Simulation summary

We ran PBE+D3(BJ) on NbBiTe4 (P-6m2) (at the lattice parameters of BiVTe4) and found that its mean density of states in a window of roughly ±0.2 eV centred on E_F is 0.823 states/eV per atom.
We ran rev-vdW-DF2 on ordered W0.5Mo0.5PI (Pmc21) (+2% uniaxial deformation along [001]) and found that its V/N is 22 Å³/atom.
When orthorhombic NiGe (Pnma) (under biaxial strain of +1.6% in the (010) plane, other dimensions fixed) is calculated with GGA-PBE, the computed electronic band gap is 0.0 eV.
We ran GGA-PBEsol on BaZrPb2Se7 (Imma) (at 4.5 GPa) and found that its unit-cell parameter a is 8.290 Å, its lattice parameter b is 9.274 Å, its c lattice constant is 15.72 Å, its D_calc is 6.574 g cm⁻³, its average nearest-neighbour interatomic distance is 2.773 Å and its distance from selenium to the closest atom in its first coordination shell is 2.684 Å.
We ran MACE-MPA-0 (machine-learned potential) on Pt8Ge3Si (P-6m2) and found that its V/N is 16 Å³/atom.
When Mg2HfSiO6 (R3) is calculated with GGA-PBE, the V/N is 10 Å³/atom.
We ran RPBE on a nanosheet of SbVSe4 and found that its mean density of states in a window of roughly ±0.2 eV centred on E_F is 0.654 states/eV per atom, its spin polarization ratio near the Fermi energy is 39.99 % and its largest atomic spin magnetic moment is 1.138 μB.
When BeTe (F-43m) is calculated with GGA-PBE, the V/N is 23 Å³/atom.
We ran GGA-PBEsol on rutile TiO2 (P42/mnm) (+4.5% [110] uniaxial strain, lateral dimensions fixed) and found that its average nearest-neighbour interatomic distance is 1.953 Å, its distance from titanium to the closest atom in its first coordination shell is 1.936 Å and its longest Ti bond length in the first coordination shell is 2.083 Å.
When D022 Ni3V is calculated with GGA-PBEsol, the mean density of states in a window of roughly ±0.2 eV centred on E_F is 0.659 states/eV per atom and the average Fermi velocity is 2.743 10⁵ m/s.
When ZrGeSi2O8 (P3m1) is calculated with AM05, the effective mass of electrons is 0.88 m₀.
When PdCo2 (P-3m1) ((0001) biaxial strain, ε = -1%) is calculated with MACE-MPA-0 (machine-learned potential), the strain-induced change in total energy is 3.294 meV/atom and the mean biaxial stress (tension positive) is -4.292 GPa.